hexagonal Nb2AlC(0001) covered by fcc Cu(111) by r2SCAN+rVV10 -> separation work 4.35 J/m², shortest interatomic distance across the interface 2.48 angstrom, contact potential difference V_CPD 0.00583 eV
rock-salt MgO(100) covered by hexagonal C(0001) by r2SCAN+rVV10 (remark: this method failed a lab check: work of separation) -> separation work 0.382 J/m²
HfSe2 on MoSSe by r2SCAN+rVV10 -> interface binding energy 15.7 meV Å⁻², d_interlayer 3.47 angstrom, interface dipole 0.0517 eV
TiN(001) on a Ga-ended Ti2GaC(0001) substrate by r2SCAN+rVV10 -> ideal work of separation (W_sep) 1.52 J/m², Wad (capped at 2γ_metal) 1.52 J/m², wetting angle θ 98.6 °, vertical distance across the interface 2.39 angstrom
rhombohedral MoS2(0001)/hexagonal GaS(0001) heterostructure by r2SCAN+rVV10 with HSE06 band edges -> Ev(MoS2) - Ev(GaS) 0.522 eV, Ec(MoS2) - Ec(GaS) -0.344 eV
rhombohedral Al4C3(0001)/cubic BP(111)B heterostructure by r2SCAN+rVV10 with HSE06 band edges -> Ev(Al4C3) - Ev(BP) -1.26 eV, Ec(Al4C3) - Ec(BP) -1.07 eV
junction between Ge and Si0.15625Ge0.84375, (001) orientation, at the in-plane lattice constant of Si by HSE06 + spin-orbit coupling -> Ec(Si0.15625Ge0.84375) - Ec(Ge) -0.0787 eV, Ev(Ge) - Ev(Si0.15625Ge0.84375) 0.176 eV, theoretical bandgap of Ge 0.455 eV, theoretical bandgap of Si0.15625Ge0.84375 0.552 eV
trigonal BaMg2As2(0001)/cubic BaF2(111) heterostructure, lattice match 2 by r2SCAN+rVV10 with HSE06 band edges -> Ev(BaMg2As2) - Ev(BaF2) 5.82 eV, Ec(BaMg2As2) - Ec(BaF2) -1.44 eV